- Mg3CdZn2Te6 (space group Cm), neutral Va_Mg (site 1 of 3), 36-atom cell, from the pure elements: PET-MAD-S 1.6 (machine-learned potential) energy of formation 3.5 eV
- SrPd6Sb4 (space group P-6m2): r2SCAN meta-GGA mean density of states in a window of roughly ±0.4 eV centred on EF 0.424 states/eV per atom
- TaPd6Cu5 (space group Cmmm): vdW-DF3-opt1 (remark: doubtful: it includes the strain energy of another functional's geometry) formation enthalpy -0.2 eV per atom
- W4MoS10 (space group R3m), P_S (site 5 of 10), 1 in 30: r²SCAN+D3(BJ) lattice parameter a 3.176 Å, lattice parameter c 91.75 Å, mean distance between the dopant and its 3 nearest neighbours 2.410 Å, volumetric strain based on volume per atom -0.724 %
- ScTeI (space group Pmmn), ultrathin sheet, 3 layers: HISS ionization potential (IP) 5.9 eV
- Y2Ir4GeSi3 (space group P-4m2), neutral B_i, 30-atom cell, from the pure elements: HSE06 hybrid DFT (remark: doubtful: it includes the strain energy of another functional's geometry) energy of formation 1.2 eV
- WSi3C4(010) surface (space group Cm), 6.2 Å film: r2SCAN meta-GGA mean NN distance 1.841 Å, vertical distance between the film's topmost and bottommost nuclei 4.699 Å, minimum interatomic distance 1.781 Å
- Ta4Nb(001) surface (space group I4/m), 11.5 Å film: r²SCAN+SOC (remark: doubtful: it includes the strain energy of another functional's geometry) surface energy 2.7 J m-2
- AuSn2 (space group C2/c), Bi substituting for Sn, 1 in 16: PET-MAD-S 1.6 (machine-learned potential) substitution energy E_sub -0.1 eV
- WMo2S5Te (space group P3m1), neutral W_Mo (next to 3 S and 3 Te), 36-atom cell, from the pure elements: SG4 (remark: doubtful: it includes the strain energy of another functional's geometry) energy of formation 0.4 eV
- Ni2GaSi (space group P4/mmm), (110) surface, 5.9 Å film: MS-PBEl work function 4.8 eV
- Sc3AsTe2 (space group C2/c): optB88-vdW mean density of states in a window of roughly ±0.4 eV centred on EF 0.587 states/eV per atom
- MgLa2(110) surface (space group P4/mmm), 10.6 Å film: SG4 (remark: doubtful: it includes the strain energy of another functional's geometry) surface energy 0.8 J m-2
- AuLi4 (space group I4/m): optB86b-vdW mean density of states in a window of roughly ±0.4 eV centred on EF 0.350 states/eV per atom
- Ag12Ga3Sn (space group P4/mmm), Si_Ga (site 2 of 2), 1 in 6: r2SCAN meta-GGA (remark: doubtful: the k-mesh, or the interpolation on it, may be too coarse) mean density of states in a window of roughly ±0.4 eV centred on EF 0.328 states/eV per atom
- Ti5Mo(001) surface (space group P-1), 19.8 Å film: r2SCAN meta-GGA surface energy 2.0 J m-2